| Compound | Space group | Case | Method | Remark | Result |
|---|---|---|---|---|---|
| YZn$_2$Al$_2$ | I4/mmm | point defect In$_{\mathrm{Al}}$, 1-in-10 replacement | GGA-PBEsol | - | substitution energy E$_{sub}$ 0.35 eV |
| Ca$_6$Ag$_5$PdAl$_9$ | P1 | long dopant–dopant distance | PET-OMat-S (machine-learned potential) | - | pairwise interaction energy ΔE$_{int}$ (positive = repulsive) -0.014 eV |
| Mg$_6$IrZn | I4/mmm | point defect Cd$_{\mathrm{Zn}}$, 1-in-9 replacement | r²SCAN+rVV10+SOC | doubtful: it includes the strain energy of another functional's geometry | substitution energy E$_{sub}$ 0.13 eV |
| CsCl-type rhodium aluminide | - | point defect Ru$_{\mathrm{Al}}$, doped with 12.5% ruthenium | r2SCAN meta-GGA | doubtful | net spin magnetisation per cell 3.75 μB |
| CsRb$_3$Ge$_2$Cl$_6$Br$_2$ | Amm2 | - | HSE06 hybrid DFT | - | calculated band-gap energy 2.33 eV |
| Ba$_5$Ag$_3$ | P6$_3$/mcm | point defect La$_{\mathrm{Ba}}$ (14-fold site), 1-in-20 replacement | r2SCAN meta-GGA | - | a-axis lattice constant 9.963 Å; c-axis length 7.530 Å; average distance from the dopant site to its 14 nearest neighbors 3.752 Å; atomic volume change ΔΩ/Ω$_0$ -1.303 % |
| Mn$_2$GaGe | I4mm | (110) surface, 7.7 Å thick | r2SCAN meta-GGA | - | surface energy 1.11 J/m² |
| LuH$_2$Br | R$\bar{3}$m | two-dimensional (2D) nanosheet, 1-layer | HSE06+D3 | - | ionization potential (IP) 5.24 eV |
| Ga$_3$Al$_2$BAs$_6$ | P3m1 | point defect v$_{\mathrm{As}}^{0}$ (site 2 of 6), simulation box of 48 atoms | optB88-vdW | doubtful: the moment doesn't fit the electron count, so bands are partly filled on this k-mesh | net spin magnetisation per cell 0.778 μB; highest spin magnetic moment among all atomic sites 0.147 μB |
| Sc$_3$CoIn$_2$ | P4/mmm | (110) surface, 4.5 Å thick | vdW-DF2 | - | electronic density of states near the Fermi level (within about 0.2 eV) 0.884 states/eV per atom; highest spin magnetic moment among all atomic sites 0.004 μB |
| Au6Cu5 | Immm | Cd substituting for Au (next to 5 Au and 6 Cu), 1 in 18 | r²SCAN+SOC | - | electronic density of states near the Fermi level (within about 0.4 eV) 0.289 states/eV per atom |
| GeSi$_{11}$C$_2$ | R3m | - | HSE06 hybrid DFT | - | electronic density of states near the Fermi level (within about 0.4 eV) 0.034 states/eV per atom |